Computed values

With r2SCAN meta-GGA, we obtain for an O atom (bonded to 3 In and 1 Ga; 3.54 Å from the defect) at an O vacancy holding two H (charge +2; as one H on metal and a hydroxyl; the missing O was bonded to 4 In; nearest metals In at 2.1 Å, In at 2.2 Å, In at 2.3 Å, In at 2.3 Å and In at 3.4 Å) in amorphous In-Ga-Zn oxide (In:Ga:Zn = 10:1:1) (remark: such values missed their lab check; a learned potential made the glass) a quadrupole coupling C_Q of ¹⁷O of 2.65 MHz and a field-gradient asymmetry η of 0.85.

With HSE06 on r2SCAN geometries, we obtain for an O atom (bonded to 1 In and 2 Ga at 1.87 to 2.20 Å) in low-density a-InGaZnO4 model with ρ = 5.24 g·cm⁻³ (melt-quench model no. 7, without defects) (remark: such values missed their lab check; a learned potential made the glass) a quadrupole coupling C_Q of ¹⁷O of 3.28 MHz.

With LAK on r2SCAN geometries, we obtain for an O atom (bonded to 2 In and 2 Zn; 2.69 Å from the defect) at interstitial H (charge -1; as H on metal; nearest metals Zn at 1.7 Å, Zn at 1.8 Å, Zn at 2.5 Å, Zn at 2.6 Å and Zn at 3.0 Å) in amorphous indium zinc oxide with an atomic In:Zn ratio of 1:3 (remark: such values missed their lab check; a learned potential made the glass; usually not the lowest form at this charge; includes a lasting rearrangement of the glass) a quadrupole coupling C_Q of ¹⁷O of 0.94 MHz.

With r2SCAN meta-GGA, we obtain for an O atom (bonded to 1 In and 3 Zn; 2.40 Å from the defect) at interstitial H (charge -1; as H on metal; nearest metals Zn at 1.6 Å, Zn at 1.9 Å, Zn at 2.1 Å, Zn at 2.3 Å and Zn at 3.0 Å) in amorphous 2:1:3 indium-gallium-zinc oxide (remark: such values missed their lab check; a learned potential made the glass; usually not the lowest form at this charge) a quadrupole coupling C_Q of ¹⁷O of -2.72 MHz and a field-gradient asymmetry η of 0.32.

Calculations on an O atom (bonded to 1 In and 3 Zn; 3.95 Å from the defect) at an O vacancy (charge +2; the missing O was bonded to 2 In and 1 Ga; nearest metals In at 2.3 Å, In at 2.4 Å, Ga at 2.6 Å, Zn at 3.4 Å and Ga at 3.5 Å) in amorphous 3:1:2 indium-gallium-zinc oxide with LAK on r2SCAN geometries (remark: such values missed their lab check; a learned potential made the glass; the sign means little, as η is near 1) yield a quadrupole coupling C_Q of ¹⁷O of 2.63 MHz.

With HSE06 on r2SCAN geometries, we obtain for an O atom (bonded to 3 Ga; 2.96 Å from the defect) at interstitial H (charge +1; as a hydroxyl; nearest metals Ga at 2.4 Å, Ga at 2.6 Å, Ga at 2.6 Å, Ga at 2.8 Å and Ga at 3.4 Å) in amorphous gallium zinc oxide with an atomic Ga:Zn ratio of 5:1 (remark: such values missed their lab check; a learned potential made the glass; includes a lasting rearrangement of the glass) a quadrupole coupling C_Q of ¹⁷O of 4.81 MHz.

With r2SCAN with semicore states, we obtain for an O atom (bonded to 2 In and 2 Zn at 1.92 to 2.14 Å) in amorphous 1:3:2 indium-gallium-zinc oxide (melt-quench model no. 7, without defects) (remark: such values missed their lab check; a learned potential made the glass) a quadrupole coupling C_Q of ¹⁷O of 2.82 MHz.

With r2SCAN meta-GGA, we obtain for an O atom (neighbours Zn at 1.96 Å (which has 3 O), Zn at 2.07 Å (5 O), In at 2.11 Å (5 O), Zn at 2.16 Å (5 O), In at 2.63 Å (6 O); 2.66 Å from the defect) at interstitial H (charge -1; as H on metal; nearest metals Zn at 1.7 Å, Zn at 1.7 Å, Zn at 2.7 Å, In at 2.9 Å and Zn at 3.0 Å) in amorphous 1:1:2 indium-gallium-zinc oxide (remark: such values missed their lab check; a learned potential made the glass; usually not the lowest form at this charge) a quadrupole coupling C_Q of ¹⁷O of -1.11 MHz and a field-gradient asymmetry η of 0.56.

With r2SCAN with semicore states, we obtain for an O atom (bonded to 2 In, 1 Ga and 1 Zn at 1.94 to 2.23 Å) in amorphous 2:1:1 indium-gallium-zinc oxide (melt-quench model no. 4, without defects) (remark: such values missed their lab check; a learned potential made the glass) a quadrupole coupling C_Q of ¹⁷O of 1.94 MHz.